Computed values

## BiFeO3 (R3c, #161)
WC results
remark: not the ground state; doubtful: it includes the strain energy of another functional's geometry
ΔE_f: -1.23 eV/atom

## Al8MoTi3 (Amm2, #38)
PBEsol results
ΔE_f: -0.37 eV/atom

## Sn4SiGe3 (Pm)
PET-OMat-S (machine-learned potential) results
ΔE_f: 0.10 eV/atom

## Ba3HfO9Ti2 (P4mm, #99)
r2SCAN+rVV10 results
ΔE_f: -3.56 eV/atom

## In3N7Sc4 (R-3m, #166), R-3m ordering, 29% unlike pairs
PET-OMAD-S (machine-learned potential) results
ΔE_f: -1.11 eV/atom

## GaO3Sc (R-3, #148)
PBE results
ΔE_f: -2.63 eV/atom

## InLiO (P4/mmm, #123)
PBEsol results
ΔE_f: -1.18 eV/atom

## MgCd3Zn2O6 (P3m1)
r²SCAN results
ΔE_f: -1.56 eV/atom

## NbWMo3 (Fmm2)
MACE-MPA-0 (machine-learned potential) results
ΔE_f: -0.05 eV/atom

## MoS2Se2Ta (P-6m2, #187)
LDA results
ΔE_f: -0.98 eV/atom

## BaPbTi2O6 (Pmm2)
PBE results
ΔE_f: -2.68 eV/atom

## Al3C4HfNb (P-6m2, #187)
PBEsol results
ΔE_f: -0.42 eV/atom

## Ca2O6TiZr (Fm-3m, #225)
rSCAN results
remark: doubtful: it includes the strain energy of another functional's geometry
ΔE_f: -3.43 eV/atom

## O8PbSi2Sn (Pmmm, #47)
vdW-DF-cx results
remark: doubtful: it includes the strain energy of another functional's geometry
ΔE_f: -1.69 eV/atom

## Na4SbNbAs4 (I222)
MS2 results
remark: doubtful: it includes the strain energy of another functional's geometry
ΔE_f: -0.33 eV/atom

## BLiPt3 (P6/mmm, #191)
PW91 results
ΔE_f: -0.50 eV/atom

## Al5As2P3 (Cm, #8)
PBE+D3(BJ) results
remark: doubtful: it includes the strain energy of another functional's geometry
ΔE_f: -0.51 eV/atom

## InN5Sc4 (R-3m, #166)
PET-MAD-S 1.6 (machine-learned potential) results
ΔE_f: -1.77 eV/atom

## S2Se4Zr3 (P-3m1, #164)
r2SCAN+D3(BJ) results
ΔE_f: -1.67 eV/atom

## AgLiS2 (Pnnm, #58)
LDA results
remark: doubtful: it includes the strain energy of another functional's geometry
ΔE_f: -0.61 eV/atom

## Hg5Se4Te (I-4m2, #119)
WC results
remark: doubtful: it includes the strain energy of another functional's geometry
ΔE_f: -0.15 eV/atom

## Mn2Co3Ni3 (P-4m2)
MACE-MPA-0 (machine-learned potential) results
ΔE_f: -0.04 eV/atom

## C2HfNb (P4/mmm, #123)
r²SCAN results
ΔE_f: -0.90 eV/atom

## Cs2O (Pnnm, #58)
LDA results
remark: doubtful: it includes the strain energy of another functional's geometry
ΔE_f: -1.22 eV/atom
experimental value: Cs2O (hexagonal, R-3m): formation enthalpy = -346 kJ/mol, or -1.195 eV/atom (298 K)